DFT results

At the DFT (PBEsol) level, the (010) surface of Ti2In [Cmcm] (14.4 Å film) shows a workfunction of 4.18 eV. According to optPBE-vdW, the (0001) surface plane of Sn₂Ta [P6₂22, hexagonal] (film thickness 4.9 Å) has a workfunction of 4.31 eV. According to HSE06 hybrid DFT, the (010) surface plane of GaAu₅Sc₆ [Cmmm, orthorhombic] (film thickness 14.3 Å) has a workfunction of 3.79 eV. According to HSE06 hybrid DFT, the (110) surface plane of In₄Rh₅Zr [P4/mmm, tetragonal] (film thickness 9.2 Å) has a workfunction of 4.58 eV. At the DFT (PBEsol) level, the (010) surface plane of InCu₂SeS₂ [Cc, monoclinic] (film thickness 5.8 Å) shows a workfunction of 5.64 eV. According to AM05, the (112̄0) surface plane of VTi₂C [P6₃/mmc, hexagonal] (film thickness 4.4 Å) has a workfunction of 2.99 eV. According to DFT (PBEsol), the (110) surface plane of W₃Ti [Fm3̄m, cubic] (film thickness 4.4 Å) has a workfunction of 4.69 eV. At the HSE06 hybrid DFT level, the (100) surface of LaGa3Al [I4mm] (6.7 Å film) shows a workfunction of 4.02 eV. According to v2-sregTM, the (101̄0) surface plane of Sn₆PdPt₂ [P3̄m1, trigonal] (film thickness 15.7 Å) has a workfunction of 4.43 eV. At the r2SCAN meta-GGA level, the (100) surface plane of SnCo₂U₂ [P4/mbm, tetragonal] (film thickness 7.2 Å) (remark: doubtful) shows a workfunction of 3.23 eV. At the r2SCAN+SOC level, the (110) surface plane of half-Heusler RuHfSb (film thickness 8.8 Å) shows a workfunction of 4.03 eV. According to DFT (PBEsol), the (112̄0) surface plane of Sn₂CuCo [P6̄m2, hexagonal] (film thickness 6.0 Å) has a workfunction of 4.45 eV. According to r2SCAN meta-GGA, the (100) surface plane of CuRh₃Mg₄ [I4/mmm, tetragonal] (film thickness 10.9 Å) has a workfunction of 4.17 eV. At the r2SCAN meta-GGA level, a (101̄0)-oriented film of chromium monogermanide (~12 Å thick) shows a workfunction of 4.58 eV. According to vdW-DF2, a (100)-oriented film of Al₂Ba₃GeSi (thickness: approx. 11 Å, indexing: ordered cell, substitution: Zn for outermost Al) (remark: doubtful) has a workfunction of 2.04 eV. According to r2SCAN meta-GGA, the (100) surface plane of Sn₂Al₂Ba [P4/nmm, tetragonal] (film thickness 5.1 Å) has a workfunction of 3.78 eV. At the HSE06 hybrid DFT level, the (10-10) surface of Sc4Rh2CoPd [R-3m] (3.9 Å film) shows a workfunction of 2.95 eV. According to DFT (PBEsol), an isolated sheet of lanthanum dibromide has a workfunction of 4.04 eV. At the DFT-LDA level, a (110)-oriented film of Au₂ScMg (t ≈ 9 Å, outermost Au atoms replaced with Zn) shows a workfunction of 4.03 eV. According to r2SCAN+SOC, the (001) surface plane of InMgCa [Pnma, orthorhombic] (film thickness 17.5 Å) has a workfunction of 3.14 eV. At the DFT (PBEsol) level, the (110) surface plane of Zn₅La₄Ca [P4/mmm, tetragonal] (film thickness 5.2 Å) shows a workfunction of 2.83 eV. According to HISS, the (100) surface of ZrGa2Al [I-4m2] (3.9 Å film) has a workfunction of 4.21 eV. At the vdW-DF-cx level, an isolated sheet of Sn₃MoHfSe₁₀ [Cm, monoclinic] (2-layer slab) shows a workfunction of 5.59 eV. At the DFT (PBEsol) level, the (110) surface plane of CuPd₂V [P4/mmm, tetragonal] (film thickness 7.7 Å) shows a workfunction of 4.75 eV. At the DFT (PBEsol) level, the (101) surface plane of GaFe₄Ti₅ [P4/mmm, tetragonal] (film thickness 11.5 Å) shows a workfunction of 3.96 eV. According to r2SCAN+SOC, the (100) surface of TaGeSb [P4/nmm] (11.1 Å film) has a workfunction of 4.42 eV. According to r2SCAN+rVV10, the (100) surface of Sr2NiH5 [I4mm] (10.3 Å film) has a workfunction of 2.39 eV. According to r2SCAN+D3(BJ), an isolated sheet of SnAsSe₃ [P6₃mc, hexagonal] (3-layer slab) has a workfunction of 5.12 eV. According to DFT (PBEsol), a (100) film of Sc2Co2Zn (about 10 Å thick (on the ordered crystal's own axes), with Ni for the outermost Co) has a workfunction of 3.89 eV. Experiment gives Al (fcc, Fm-3m) a work function of 4.41 eV ((001) face). According to DFT (PBEsol), the (001) surface plane of aluminum [P4₁32, cubic] (film thickness 10.4 Å) has a workfunction of 4.08 eV. According to DFT (PBEsol), the (100) surface plane of Ni₆Fe₅Cr [C2/m, monoclinic] (film thickness 12.1 Å) (remark: doubtful) has a workfunction of 5.14 eV. According to r2SCAN+rVV10, the (112̄0) surface plane of NiZrGe [P6₃mc, hexagonal] (film thickness 4.1 Å) has a workfunction of 4.45 eV.